Computed values

formula; space group; case; method; calculated VBM–CBM gap [eV]
Nb4VSn2; #166; -; hybrid DFT (HSE06); 0.00
Sc3Te2S2(010) slab; #12; film 9.4 angstroms in thickness; DFT (r2SCAN); 0.00
CoPdNi2; #160; -; hybrid DFT (HSE06); 0.00
Cd3Zn2S5; #8; -; hybrid DFT (HSE06); 2.44
TiTaMo2; Cmcm; (110) surface, 10.3 Å film; HSE03; 0.00
TiPd; -; thin (100)-oriented layer, thickness of about 11 Å, with substitution of the outermost Pd by Au; hybrid DFT (HSE06); 0.00
LiSnS2(11-20) slab; #166; film 9.4 angstroms in thickness; hybrid DFT (HSE06); 0.00
Mg7Sn; I4/mmm; (100) surface, 4.5 Å film; hybrid DFT (HSE06); 0.00
Sc2InN3(010) slab; #59; film 9.1 angstroms in thickness; hybrid DFT (HSE06); 2.17
K2Li4LuScSb4; #12; -; hybrid DFT (HSE06); 0.91
CaPd4In2; P42/mnm; -; hybrid DFT (HSE06); 0.00
Al6SbPAs4; Cm; -; hybrid DFT (HSE06); 1.88
Ni4CuAl3; P4/mmm; (110) surface, 8.1 Å film; hybrid DFT (HSE06); 0.00
B4PAs2Sb; Cm; (010) surface, 6.8 Å film; HISS+SOC; 1.57
Ta2NbMo5(100) slab; #139; film 11.2 angstroms in thickness; DFT (r2SCAN); 0.00
Ga2S5; #12; -; r2SCAN+D3(BJ); 1.66